clean (110) surface of RuAl, surface Ru atom (bonded to H, 6 Al and 4 Ru; level with the adsorbate-free surface's top heavy atom) beside intact adsorbed SiH3(NiPr2), adsorption density 1.00 nm⁻² | PBEsol ΔSCF on r2SCAN+rVV10 geometries (remark: its lab check passed, but had no case like this; at best metastable, as a reacted form is lower) | binding energy offset of the ruthenium 3d5/2 photoemission peak from the substrate's own peak -0.03 eV